Calculated properties

compound; system; method; remark; tantalum-fluorine distance in the transition-state geometry, for the bond that forms [Å]; Ta-F separation at the saddle point (bond broken in the reaction) [Å]; lower bound on the imaginary-mode wavenumber of the transition state [1/cm]
Ta(110) with a terrace F density of 7.3 per nm²; etch step *TaOF2 + *F → TaOF3(g) (the Ta is an adatom, and takes F from the terrace), 1.23 nm² supercell; r²SCAN+rVV10; the saddle may be that of another motion; 3.20; 3.12; 53